Simulation summary

Ti3Co2Pd2As4 (space group Pm, monoclinic), substitutional gold impurity at the palladium site (10-fold site), 1 out of 6
functional: HSE03
DOS within ~0.4 eV of EF: 0.385 states/eV per atom